| Crystal | Symmetry | Case | Functional | Remark | Result |
|---|---|---|---|---|---|
| Co4Pt2Ni | C2/m | - | EAM (force field) | without LO-TO splitting | highest phonon wavenumber at q = 0 (without LO–TO splitting) 286 cm-1 |
| ScAlN2 | R3m | neutral Al interstitial, 28-atom cell | DFT-PBE | doubtful: the cell isn't fully relaxed | cell spin magnetic moment 0.785 μB; largest local spin magnetic moment μ_spin 0.187 μB |